Computed values

- ILiO2 (No. 63): rev-vdW-DF2 bulk elastic modulus 35 GPa
- O6OsSr2Ti (No. 225): PET-OMat-S (machine-learned potential) bulk elastic modulus 180 GPa